DFT results

HSE06-D3(BJ)//r²SCAN+rVV10 with a ωB97M-V cluster correction run on dimer-reconstructed Si(100)-(2×1) surface with each dimer atom capped by one H, etch step (*Si)2SiI2 + I(g) → (*Si)SiI3 + *Si• (I• breaking the Si-Si back bond; once the site has reacted with 1 HI), simulation cell with a 1.18 nm² cross-section parallel to the surface (remark: r2SCAN+rVV10 missed its lab check on barriers; a barrierless path may exist; a structure isn't fully relaxed; its electronic state is in doubt; semilocal DFT tends to lower or remove radicals' barriers) finished: activation energy from the adsorbed state = 0.34 eV, activation energy of the reverse reaction = 0.47 eV
rev-vdW-DF2 run on a bilayer of GaSe-type Ga2SeTe (Te-Ga-Ga-Se from the bottom) on GaSe-type Ga2SeTe (Se-Ga-Ga-Te from the bottom) in AbbA BccB stacking, sites lettered from the bottom, anions in capitals (remark: not checked against measurements) finished: dipole potential step (upper vacuum relative to lower vacuum) = -37.5 mV, rigid-layer shear mode frequency = 13.0 cm⁻¹, rigid-layer LBM frequency = 22.8 cm⁻¹, average electrostatic potential at the top-layer atoms relative to the bottom-layer atoms = -38.7 mV
HSE06 on r²SCAN geometries run on amorphous-phase Ga₂O₃, O atom (bonded to 3 Ga; 3.46 Å from the defect) (the lower in coupling of 2 such) at interstitial H (charge +1; as a hydroxyl; nearest metals Ga at 2.3 Å, Ga at 2.3 Å, Ga at 2.5 Å, Ga at 2.5 Å and Ga at 3.1 Å) (remark: such values missed their lab check; a learned potential made the glass) finished: ¹⁷O NMR quadrupolar coupling parameter C_Q = 6.45 MHz
r2SCAN run on additional iridium atom in the amorphous SnO₂ matrix, charge state q = -1, arithmetic mean over cells (remark: a learned potential made the glass; a saddle is unconfirmed) finished: Bader charge of Ir at the transition state of migration = 0.64 e, total magnetisation at the diffusion saddle point = 0.0 μB, nearest-neighbour distance of Ir at the migration saddle point = 2.05 angstrom, network deformation energy of the glass in the activated state of the diffusion hop = 5.45 eV
r²SCAN+rVV10 run on vitreous GeSe, reaction Ge-Se + H2 → Ge-H + H-Se of one molecule with one Ge-Se bond, one 2.52 Å bond taken as typical, in a 109° Ge–Se–Ge linkage with 3 Se on the attacked Ge and 2 Ge on the leaving-group Se, reactant state with the molecule nearby (remark: a learned potential made the glass) finished: QTAIM charge of the attacked Ge center = 0.71 e, net Bader charge on the departing Se = -0.66 e, net Bader charge on the reacting molecule's attacking H = 0.00 e, partial charge (Bader) on the transferred H = -0.05 e
LDA run on Pca2₁ HfO₂ with 3.12% Al on cation sites and 1.56% H on anion sites, fully relaxed (zero stress), one Hf₃₁AlO₆₃H SQS realization, single ferroelectric domain, Voigt axes 1 ∥ long lattice vector and 3 ∥ P counted from fluorite (remark: not checked against measurements) finished: elastic tensor component C44 = 95 GPa, elastic tensor component C55 = 98 GPa, elastic tensor component C66 = 140 GPa
HSE06 at r²SCAN's lattice run on ZnO, pair made of S on the O site and N on the O site, charge -1, C1 symmetry, local vibrational mode: the 3rd highest of 4 (remark: its lab check passed, but had no case like this) finished: harmonic frequency = 642 cm⁻¹
rev-vdW-DF2 run on the reaction HI* + O* → OH* + I* on Co/Si-terminated CoSi2(110) (remark: this method missed its lab check; a lower minimum lies just before the saddle; the top lies below the separated reactants or products) finished: reaction barrier referenced to the separately adsorbed reactants = -0.12 eV